We ran PBEsol on r2SCAN geometries on dissolved La in Os (P63/mmc) (remark: the same calculation in r2SCAN missed its lab check on differences between solutes; may not be converged with the cell's size; this route is in doubt) and found that its activation energy for vacancy-mediated diffusion at equilibrium, referenced to the most stable site is 4.99 eV.
When dissolved Li in Re (P6_3/mmc) is calculated with RPBE on r2SCAN geometries (remark: the same calculation in r2SCAN missed its lab check on differences between solutes), the activation energy for vacancy-mediated diffusion at equilibrium, referenced to the most stable site is 4.59 eV.